Calculated properties

α-cristobalite-like carbon dioxide [#92], (100) slab, d_slab = 6.1 Å by DFT-LDA => electron affinity 4.82 eV
ordered Mg0.75Zn0.25O [#156], (11-20) slab, d_slab = 8.2 Å by GGA-PBE => electron affinity 3.17 eV
CuPt-ordered In0.5Al0.5P [#160], (11-20) slab, d_slab = 10.1 Å by GGA-PBEsol => electron affinity 4.40 eV
AlN, (0001) film, about 15 Å thick, with Sc for the outermost Al by GGA-PBE => electron affinity 1.37 eV
brookite (titania), (010) slab, d_slab = 13.8 Å by HSE => electron affinity 4.97 eV; vs lab value: TiO2 (phase not stated): electron affinity 3.9 eV
KLaTiO4 [P4/nmm], (100) surface, 9.5 Å film by GGA-PBEsol => electron affinity 2.00 eV
magnesia, (110) slab, d_slab = 6.0 Å by GGA-PBE => electron affinity 2.77 eV; vs lab value: MgO (Fm-3m): electron affinity 1 eV
aluminum monoxycarbide [#187], (11-20) slab, d_slab = 3.5 Å by GGA-PBEsol => electron affinity 3.35 eV